{"formula": "InP", "case": "antimony-on-indium substitution (Sb_{In}), electrically neutral", "xc": "HSE06 (partly with r2SCAN force constants) + T-matrix and Boltzmann transport", "remark": "the same calculation in r2SCAN missed its lab check; from a small supercell, whose images affect the defect strongly; the force constants are rough", "n_defect for a 10% reduction in κ_L at 300 K [cm⁻³]": 3e+17, "n_defect for a 50% reduction in κ_L at 300 K [cm⁻³]": 1.1e+19}
{"formula": "a free-standing (001) film of 2 cation layers cut from polar orthorhombic (Pca21) ZrO2", "case": "polar axis c, with 1 × (F⁻ added on the positive face and O replaced by F on the negative face) per 27 Å² cell, faces named by its polarization as cut", "xc": "r2SCAN+rVV10", "remark": "not checked against measurements", "energy of the parent bulk crystal relative to the bulk monoclinic (P21/c) phase [meV per cation]": 34.8}
{"formula": "the gas-phase reaction GaCl2(NHEt) → GaCl2(NH2) + C2H4", "xc": "transition-state theory on CCSD(T)//PBE0-D3(BJ)", "remark": "not checked against measurements", "log10 k∞ (s⁻¹) at 200 °C": -20.8, "log10 k∞ (s⁻¹) at 300 °C": -14.9, "log10 k∞ (s⁻¹) at 400 °C": -10.7}
{"formula": "hexagonal Zr5Sn4", "sg": "P6_3/mcm", "case": "r2SCAN-relaxed structure", "xc": "HSE06 + Boltzmann transport with a constant mean free path", "remark": "the same calculation in r2SCAN missed its lab check; so anisotropic that a polycrystal's value can lie far from the mean", "apparent carrier concentration from the magnitude of the mean Hall coefficient at 295 K [×10²² cm⁻³]": 2.91, "μ_H/λ at 295 K (mean free path λ in nm) [cm²/(V s)]": 0.929}
{"formula": "clean Mo(110) compared with amorphous TiO2 with an OH density of 4.1 nm⁻²", "case": "initial uptake of MoO2Cl2 after the inhibitor butanal (100 Pa; a layer with a one-molecule gap in each cell wherever it stays), P_prec = 10 Pa", "xc": "transition-state theory on rev-vdW-DF2//r2SCAN+rVV10 (no better than guessing on published processes)", "remark": "this method missed its lab check on sticking probabilities; first steps on ideal surfaces, not a film's selectivity; one patch of a glass that a learned potential made; the limits are for a further step that takes 1 s or no time; this approach missed its lab check on selectivity; uptake on Mo(110) is rough; uptake on TiO2 is rough", "lower bound on log10 of the ratio of uptake rates, Mo(110) to TiO2, at 550 °C": -0.8, "orders of magnitude by which uptake on Mo(110) is faster than on TiO2 at 550 °C, upper limit": 1.1}
{"formula": "amorphous multicomponent oxide with In, Ga and Zn cations in a mole ratio of 1:3:2", "case": "O atom (bonded to 1 In and 2 Ga at 1.83 to 2.25 Å), defect-free, melt-quenched sample 3", "xc": "r2SCAN with semicore states", "remark": "such values missed their lab check; a learned potential made the glass", "nuclear quadrupole coupling constant C_Q of ¹⁷O [MHz]": -4.12}
{"formula": "amorphous In-Ga-Zn oxide (In:Ga:Zn = 1:1:4)", "case": "O atom (bonded to 1 Ga and 3 Zn; 3.18 Å from the defect) at an O vacancy (charge 0; the missing O was bonded to 1 In and 3 Zn; nearest metals Zn at 1.5 Å, Zn at 1.7 Å, Zn at 1.8 Å, In at 2.3 Å and Zn at 3.3 Å)", "xc": "HSE06 on r2SCAN geometries", "remark": "such values missed their lab check; a learned potential made the glass", "nuclear quadrupole coupling constant C_Q of ¹⁷O [MHz]": 2.63}
{"formula": "the reaction HF* → F* + H* on Mo(321)", "xc": "harmonic transition-state theory on r2SCAN+rVV10//rev-vdW-DF2", "remark": "the same calculation in rev-vdW-DF2 missed its lab check on barriers", "log10 of the rate constant of the forward reaction in s⁻¹ at 200 °C": 12.7, "log10 of the rate constant of the forward reaction in s⁻¹ at 300 °C": 12.7, "log10 of the rate constant of the forward reaction in s⁻¹ at 400 °C": 12.7, "base-10 logarithm of the per-site reverse rate constant in s⁻¹ at 300 °C and unit coverages": -7.6, "base-10 logarithm of the reactive sticking coefficient at 300 °C": 0.0}
{"formula": "gas-phase reaction SbH2(OtBu) → SbH2 + OtBu", "xc": "CCSD(T)//PBE0-D3(BJ)", "remark": "not checked against measurements", "bond dissociation enthalpy, ΔH_298 [kJ/mol]": 273.6}
{"formula": "the gas-phase dissociative ionization e⁻ + ZrCl4(C2H4) → ZrCl3(C2H4) + Cl⁺ + 2 e⁻", "xc": "B2GP-PLYP-D3(BJ)//ωB97X-D3(BJ)", "remark": "not checked against measurements", "reaction threshold energy from thermochemistry at 0 K [eV]": 16.95}
{"formula": "amorphous SiO2 with 4.1 OH per nm²", "case": "bis(cyclopentadienyl)dihydridomolybdenum adsorbed on a full inhibitor layer of (dimethylamino)trimethylsilane (bound by SiMe3(NMe2) + H* → SiC3H9* + C2H7N; 2.8 per nm²), 1.45 nm² cell, gas at 10 Pa", "xc": "transition-state theory on HSE06-D3(BJ)//r2SCAN+rVV10", "remark": "not checked against measurements; one patch of a glass that a learned potential made; the slab has a lower form; with estimated vibrations", "log10 θ_eq of the intact molecule at 250 °C, neglecting reactions": -7.8}
{"formula": "hexagonal TaN", "sg": "P-6m2", "case": "freestanding [2-1-10]-oriented nanowire, 0.75 nm in diameter,, Ta6N6 per period, 12 atoms in total", "xc": "RPBE on rescaled r2SCAN geometries", "remark": "this method missed its lab check on elements' work functions", "workfunction ϕ [eV]": 4.41}
{"formula": "ZnO", "case": "gold-on-zinc substitution (Au_{Zn}), charge +2, spin 1/2, about Cs symmetry, nucleus: O with 4 Zn at 1.94 to 1.98 Å, 3.09 Å from the atom with the most spin, mean of 2 alike", "xc": "hybrid DFT (HSE06)", "a_iso(¹⁷O) [MHz]": -4.27, "axial component of the ¹⁷O hyperfine tensor, (A∥ − A_iso)/2 [MHz]": -5.12, "¹⁷O quadrupolar coupling constant C_Q [MHz]": -0.59, "quadrupole asymmetry parameter": 0.42, "Voronoi spin population of the atom [electrons]": 0.028, "s-orbital spin population in the atom's PAW sphere [electrons]": 0.001}
{"formula": "GaAs", "case": "boron–vacancy pair moving on the gallium sublattice, path: the lowest for long-range travel, charge -3", "xc": "DFT (r2SCAN)", "remark": "this method missed its lab check", "ΔV_m (> 0 if the migration barrier rises under compression) [Å3]": 12.7, "lowest slope of migration energy vs. tensile biaxial strain in the (001) plane among hop orientations [meV/%]": -82, "strain derivative of the migration barrier for biaxial strain in the (001) plane (tensile positive), maximum over orientations [meV/%]": -43, "minimum strain derivative of the migration barrier over orientations, uniaxial stress along [110] (tensile strain positive) [meV/%]": -81, "max. dE_m/dε over orientations (uniaxial stress ∥ [110], tensile ε > 0) [meV/%]": 0}
{"formula": "gaseous HfS2", "case": "name: hafnium disulfide", "xc": "B2GP-PLYP-D3(BJ)//ωB97X-D3(BJ)", "remark": "not checked against measurements", "vertical IP [eV]": 8.54, "adiabatic IE [eV]": 8.16, "EA (vertical) [eV]": 2.34, "adiabatic electron affinity (EA_a) [eV]": 2.43, "anion vertical detachment energy [eV]": 2.59}
{"formula": "cubic BAs", "case": "oxygen-on-arsenic substitution (O_{As}), q = +1, O displaced from the lattice site after relaxation", "xc": "DFT (r2SCAN)", "length of each of the 2 shortest O–B contacts, counting neighbors of O and of its unrelaxed position [angstrom]": 1.48, "spring constant for stretching between oxygen and each of the 2 closest boron atoms adjacent to it or to its initial position [eV/Å²]": 11.1, "interatomic distance between O and the 3rd through 4th nearest of the boron atoms neighboring it or its unrelaxed position [angstrom]": 2.79, "longitudinal spring constant between oxygen and its 3rd through 4th nearest boron atoms among the neighbors of its relaxed and initial positions [eV/Å²]": -1.2}
{"formula": "pristine tungsten (110) substrate", "case": "F atom (in F4Mo; bonded to Mo) of reacted MoF6 (split into F4Mo (on W) and 2 × F (on W)), coverage = 0.88/nm2", "xc": "PBEsol ΔSCF on r2SCAN+rVV10 geometries", "remark": "not checked against measurements; other products may be lower", "F 1s binding energy plus the adsorbate-free surface's work function minus the 1s binding energy of F bonded to Mo in gaseous MoF6 [eV]": -4.40}
{"formula": "clean (111) surface of copper", "case": "reaction [C5H9O2]* + Hf(NMe2)4 → NMe2* + [C5H9O2]Hf(NMe2)3* (Hf(NMe2)4 = tetrakis(dimethylamido)hafnium) at a full inhibitor layer of pivalic acid (bound by tBuCOOH → C5H9O2* + ½ H2; 3.4 per nm²), less one molecule per cell,, 10 Pa gas pressure, 1.48 nm² cell", "xc": "transition-state theory on optB88-vdW//r2SCAN+rVV10", "remark": "not checked against measurements; an unconfirmed saddle; with estimated vibrations", "decadic logarithm of the rate coefficient in s⁻¹ for reaction out of the adsorbed state at 250 °C": 0.5}
{"formula": "F migration (inward) at Mo3Si(110) (Si termination)", "case": "F areal density 1.5 nm⁻², initial state: most stable surface site, final state: most stable subsurface site no deeper than 2.15 Å", "xc": "RPBE on rescaled rev-vdW-DF2 geometries", "remark": "not checked against measurements; the saddle leads to a state with a displaced host atom", "ZPE-uncorrected overall barrier [eV]": 5.64}
{"formula": "the aqueous equilibrium [GeCl(OH)3] + H2O ⇌ [GeCl(OH)4]⁻ + H⁺", "xc": "DLPNO-CCSD(T)/CBS//B3LYP-D4 plus ωB97M-V/SMD solvation with no outer waters and a literature proton hydration energy", "remark": "the same calculation in ωB97M-V/SMD missed its lab check; the method's mean absolute error on like measurements is 4.4 log units", "pKa (25 °C)": 6.5}
{"formula": "baddeleyite-type HfO2", "case": "manganese-on-hafnium substitution (Mn_{Hf}), charge -1, spin 2, about C1 symmetry, nucleus: Hf with 7 O at 2.04 to 2.27 Å, 3.3 Å from the atom with the most spin", "xc": "DD-PBE0 on HSE06 geometries", "Voronoi spin population of the atom [electrons]": 0.005}
{"formula": "monoclinic InGaZnO4", "sg": "P2/m", "case": "iridium-on-gallium substitution (Ir_{Ga}), Ga and Zn ordered in rows, charge +2, atom: O with 1 Ir at 1.84 Å, 2 Zn at 2.08 to 2.09 Å and 1 Ga at 2.39 Å, 1.8 Å from the defect", "xc": "HSE06 ΔSCF on r2SCAN geometries", "remark": "such values missed their lab check", "O 1s binding energy shift with respect to the corresponding site in the pristine bulk [eV]": 2.15, "O 1s binding energy minus its site-averaged value in the defect-free lattice [eV]": 2.21}
{"formula": "unsupported 8-cation-layer (101) slab cleaved from ferroelectric o-Hf0.5Zr0.5O2 (Pca21)", "case": "polar axis c, Hf and Zr in alternate planes, with 1 × (O²⁻ added on the positive face and O²⁻ taken off on the negative face) per 37 Å² cell", "xc": "LDA on r2SCAN+rVV10 geometries", "remark": "not checked against measurements; includes the effect of the field from its faces' net charge; it may have no barrier to the lower form; only metastable", "slab energy in excess of the bulk crystal divided by the total area of both surfaces [J/m²]": 2.178, "relative energy with the bulk monoclinic (P21/c) phase set to zero [meV per cation]": 668.8, "surface charge-pair formation energy E_f with respect to the clean film (per pair, negative when favoured) [eV]": 0.563}
{"formula": "sphalerite (ZnS)", "case": "tin-on-zinc substitution (Sn_{Zn}), spin state with total moment 1 μB for defect charge +1 and 0 μB for defect charge 0", "xc": "HISS + one-dimensional multiphonon theory with HSE06 coupling", "remark": "other routes probably dominate; such values missed their lab check badly, and real capture can be far faster", "σ_n(T = 300 K) for direct multiphonon capture of an electron at a defect of charge +1 [cm²]": 2.3e-20}
{"formula": "MoSF4⁺(g) dissociating from its rearranged geometry to MoF4⁺(g) and S(g)", "xc": "ωB97M-V//ωB97X-D3(BJ)", "remark": "not checked against measurements; unsure, as CCSD(T) disagrees", "D(0 K) [eV]": 2.17}
{"formula": "the gas-phase reaction SiCl3OCH(CH2N(CH3)2)(CH3) → CH3N(CH2)CH3 + SiCl3OCHCH3", "xc": "CCSD(T)//PBE0-D3(BJ)", "remark": "not checked against measurements", "Δ_rH(298 K) [kJ/mol]": 346.4}
{"formula": "gaseous GaH2Ph", "case": "name: dihydrido(phenyl)gallium", "xc": "binary-encounter-Bethe (BEB) theory on Hartree-Fock orbitals with an ωB97M-V threshold", "remark": "not checked against measurements", "⟨σ_ion v⟩ for Maxwellian electrons at kT_e = 2 eV [m³/s]": 5.6e-16, "⟨σ_ion v⟩ for Maxwellian electrons at kT_e = 3 eV [m³/s]": 4.1e-15, "⟨σ_ion v⟩ for Maxwellian electrons at kT_e = 5 eV [m³/s]": 2.4e-14, "⟨σ_ion v⟩ for Maxwellian electrons at kT_e = 10 eV [m³/s]": 1.2e-13}
{"formula": "4H-SiC", "case": "tungsten-on-silicon substitution (W_{Si}), at a cubic (k) Si lattice site, total spin moment 0 μB in the +2 charge state and 1 μB in the +1 charge state", "xc": "DFT (r2SCAN)", "remark": "such energies were too low in their lab check", "vertical transition energy for radiative electron capture, initial charge state +2 [eV]": 1.55, "vertical electron photoionization energy of the defect in charge state +1 [eV]": 2.16, "classical (Franck-Condon) emission energy for radiative hole capture at charge +1 [eV]": 0.45, "vertical optical transition energy for hole ionization at q = +2 [eV]": 1.06}
{"formula": "isolated neutral B–Mg atom pair", "case": "pair energy minus the sum of the isolated-atom energies, lowest state found", "xc": "scalar-relativistic PBE0", "remark": "not checked against measurements", "pair potential V(r) at r = 0.07 Å [eV]": 7904.3, "pair potential V(r) at r = 0.1 Å [eV]": 4723.3, "pair potential V(r) at r = 0.125 Å [eV]": 3321.4, "pair potential V(r) at r = 0.15 Å [eV]": 2444.9, "pair potential V(r) at r = 0.2 Å [eV]": 1467.6, "pair potential V(r) at r = 0.25 Å [eV]": 980.0}
{"formula": "Ru(0001) with its terrace covered by 4.0 Cl per nm²", "case": "etch step *RuO3 + *Cl → RuO3Cl(g) (the Ru is an adatom, and takes Cl from the terrace), A = 1.01 nm² per surface cell", "xc": "RPBE//r2SCAN+rVV10", "remark": "not checked against measurements; the open-shell product is less sure", "ΔE_rxn including desorption of the products [eV]": 3.95}
{"formula": "wurtzite AlN alloyed with Ca and Ti at 16.7% and 16.7% of the cation sites, respectively", "case": "zero external stress, single Al32Ca8Ti8N48 SQS cell, concerted ferroelectric switching via layered hexagonal geometry", "xc": "DFT (PBEsol)", "remark": "the same calculation in r2SCAN+rVV10 missed its lab check; real films switch at far lower fields", "E_c,int from the path's maximum slope, forward direction [MV/cm]": 18.4, "intrinsic coercive field for backward switching, from the steepest slope of the energy path [MV/cm]": 16.2}
{"formula": "bare Ta(110)", "case": "ordered monolayer of the carboxylic acid C19H38O2 (R-COOH → RCOO* + ½ H2, R = octadecyl), 4.35 molecules per nm², 1 per cell", "xc": "rev-vdW-DF2", "remark": "not checked against measurements", "work function of the bare surface [eV]": 5.04}